1. Ca2Pt3 [Cmce]: r²SCAN DOS at EF 0.26 per eV per atom
2. LiPa9O20 [P-1]: r²SCAN DOS at EF 0.37 per eV per atom
3. CsAg2P2Se6 [P-1]: r2SCAN+rVV10 DOS at EF 0.52 per eV per atom
4. Zr3Pd2In [P4/mmm]: r²SCAN DOS at EF 0.79 per eV per atom
5. CsInPuSe3 [P2_1/m]: r2SCAN+rVV10 DOS at EF 0.41 per eV per atom
6. GdNpRu2 [P4/mmm]: r²SCAN DOS at EF 0.85 per eV per atom
7. Y2ScAlO [P4/mmm]: r²SCAN DOS at EF 0.71 per eV per atom
8. La2Zn4SnGe3 [P-4m2]: r²SCAN DOS at EF 0.31 per eV per atom
9. Tl2AgCuCl5 [Cmc2_1]: r2SCAN+U+rVV10 DOS at EF 0.54 per eV per atom
10. SrCu2Au10 [Fmmm]: r²SCAN DOS at EF 0.24 per eV per atom
11. europium telluride (EuTe) [Pm-3m]: r2SCAN+rVV10 DOS at EF 0.23 per eV per atom
12. CaZrRuO6 [P-31c]: r²SCAN DOS at EF 0.47 per eV per atom
13. Sc3Ir4Ga [Pmmm]: r²SCAN DOS at EF 0.13 per eV per atom
14. Ba3SrMg8 [R3m]: r²SCAN DOS at EF 1.05 per eV per atom
15. NbNi9Sn2 [P4/mmm]: r²SCAN DOS at EF 0.35 per eV per atom
16. rock salt thorium monocarbide: r²SCAN DOS at EF 0.40 per eV per atom
17. Mg6AgZn2 [P-3m1]: r²SCAN DOS at EF 0.28 per eV per atom
18. La4GaSiN [Cmcm]: r²SCAN DOS at EF 0.49 per eV per atom
19. Au2Bi2Sb [R-3m]: r2SCAN+rVV10 DOS at EF 0.51 per eV per atom
20. lanthanum diarsenide (LaAs2) [Cmce]: r2SCAN+rVV10 DOS at EF 0.36 per eV per atom
21. Mg3Cu [Pnma]: r²SCAN DOS at EF 0.34 per eV per atom
22. Rh5InAl4 [P4/mmm]: r²SCAN DOS at EF 0.26 per eV per atom
23. ScPt2In7 [I4/mmm]: r²SCAN DOS at EF 0.38 per eV per atom
24. PdAg2Au [F-43m]: r²SCAN DOS at EF 0.26 per eV per atom
25. Sc4PI5 [C2/m]: r2SCAN+rVV10 DOS at EF 0.33 per eV per atom
26. Y4SbTe2Se [P2/m]: r2SCAN+rVV10 DOS at EF 0.43 per eV per atom
27. Sr2Ag3AuAl4 [P-4m2]: r²SCAN DOS at EF 0.44 per eV per atom
28. Y2Rh2Ir3B4 [Fmmm]: r²SCAN DOS at EF 0.32 per eV per atom
29. LaAu2Sn3 [C2/m]: r²SCAN DOS at EF 0.30 per eV per atom
30. Zn4Ga [R-3m]: r²SCAN DOS at EF 0.29 per eV per atom
31. Ca2Pt6ZnB [R-3m]: r²SCAN DOS at EF 0.32 per eV per atom
32. Ba8RhAgAu2 [P2/m]: r²SCAN DOS at EF 0.63 per eV per atom